First-principles data

compound  system  method  remark  BDE at 0 K [eV]
the gas-phase dissociation InCl(OMe) → InCl + OCH3  -  r²SCAN-D4//ωB97X-D3(BJ)  not checked against measurements  1.08
reaction V(NH2)(g) → V(g) + NH2(g)  -  ωB97M-V//ωB97X-D3(BJ)  not checked against measurements; a ground state's spin is unsure  3.33
gas-phase dissociation AlH3(NMe3) → AlH3 + NMe3  -  CCSD(T)//ωB97X-D3(BJ)  not checked against measurements  1.42
the gas-phase dissociation AsHBr2 → AsHBr + Br  -  CCSD(T)//ωB97X-D3(BJ)  not checked against measurements  2.52
the gas-phase dissociation CuF(vtms) → Cu(vtms) + F  vtms: vinyltrimethylsilane  r²SCAN-D4//ωB97X-D3(BJ)  not checked against measurements  5.93
gas-phase dissociation BH2(OEt) → BH(OEt) + H  -  CCSD(T)//ωB97X-D3(BJ)  not checked against measurements  4.43
gas-phase dissociation LaMeCl2 → LaMeCl + Cl  -  PBE0-D3(BJ)//ωB97X-D3(BJ)  not checked against measurements  5.22
gas-phase dissociation ZrCpH2 → ZrH2 + Cp  -  ωB97M-V//ωB97X-D3(BJ)  not checked against measurements  4.71
reaction MoFCl5(g) → MoCl5(g) + F(g)  -  ωB97M-V//ωB97X-D3(BJ)  not checked against measurements  2.51
the gas-phase dissociation Zr(CH2SiMe3)Cl3 → ZrCl3 + CH2SiMe3  -  r²SCAN-D4//ωB97X-D3(BJ)  not checked against measurements  3.01
reaction SbHBr(g) → SbBr(g) + H(g)  -  r²SCAN-D4//ωB97X-D3(BJ)  not checked against measurements  2.47
gas-phase dissociation TiCl4(NMe3) → TiCl4 + NMe3  -  ωB97M-V//ωB97X-D3(BJ)  not checked against measurements  0.73